Computed values

crystal; case; theory; remark; optical effective mass of the holes [m_e]; unscreened plasma energy [eV]
AlSb (F-43m) with Mg replacing 1.56% of the Al atoms (2.7×10²⁰ cm⁻³); periodically repeated neutral impurity, at the pure host's r2SCAN+rVV10 lattice constants, SOC not included; DFT (r2SCAN); the same calculation in HSE06 missed its lab check; 0.422; 0.935
Si3Ge (P-4m2) with In on 0.521% of the Si sites (1.9×10²⁰ cm⁻³); ordered alloy, periodic array of neutral dopants, site beside 2 Si and 2 Ge, at the undoped r2SCAN lattice, site symmetry mm2, no spin-orbit coupling; DFT (r2SCAN); "the same calculation in HSE06 missed its lab check; another form is close in energy, and other methods may prefer it; the mass is rough, as the band is strongly mixed"; 0.340; 0.874
BP (F-43m) with Be replacing 1.56% of the B atoms (6.7×10²⁰ cm⁻³); without spin-orbit coupling, periodic arrangement of neutral dopant atoms, undoped bulk r2SCAN cell dimensions; LAK on r2SCAN geometries; the same calculation in HSE06 missed its lab check; 0.416; 1.49
InAlP₂ in space group P-4m2 doped to 6.8×10²⁰ cm⁻³ with C on the P sublattice (3.12% of sites); ordered alloy, neutral dopants in a periodic supercell, undoped r2SCAN lattice parameters, without SOC; TASK on r2SCAN geometries; the same calculation in HSE06 missed its lab check; 0.667; 1.19